| crystal | symmetry | system | theory | result |
|---|---|---|---|---|
| AgNaSe | Pnma | - | r2SCAN+rVV10, averaged at 300 K | direction-averaged hole mass 0.53 mₑ |
| ClHOZn | Pmn2_1 | - | DFT (r2SCAN) | magnetic moment 0.00 μB per atom |
| BiO | R-3m | wavelength: 633, thickness: 10 | DFT (r2SCAN) | C* 13; flat-surface solar absorptance 50 %; T_vis (10 nm film) 59 %; width of the hyperbolic energy window 1.35 eV |
| CuHg2S2I | Cmc21 | - | DFT (r2SCAN) | formation enthalpy -0.26 eV per atom |
| ordered SnSe0.5S1.5 | R-3m | temperature: 300 | r2SCAN+rVV10 | isotropic average of the lattice thermal conductivity tensor at 300 K without isotopic disorder (phonon Boltzmann equation, r2SCAN meta-GGA) 8.11 W/mK; four-phonon (4ph) share of scattering among the phonons responsible for heat transport at 300 K from the Peierls–Boltzmann equation in r2SCAN 5 %; κ-weighted median phonon MFP (r2SCAN, BTE, 300 K) 45.8 nm |
| Cl7CsSZr | P1 | - | r2SCAN+rVV10 | calculated density 2.82 g cm⁻³; decomposition energy ΔE_d (compound minus competing phases) 65 meV per atom; atomisation energy per atom 3.56 eV per atom |
| ilmenite-type LiO3Ta | R-3 | gap: G0W0 | the Bethe-Salpeter equation (on r2SCAN's bands) | BSE binding energy of the lowest singlet exciton 1.167 eV; E(first bright exciton) − E(S_1) 19 meV; energy of the first non-dark singlet exciton relative to the lowest singlet 19 meV; total oscillator strength per unit volume of the lowest-energy bright exciton 0.27 per nm³; oscillator strength of the first bright exciton along its strongest polarization direction 0.8 per nm³; exciton singlet–triplet splitting 301.0 meV |
| Tl3MoO4(HSeO3)·2H2O | P1 | - | hybrid DFT (HSE06) | computed band gap 4.26 eV |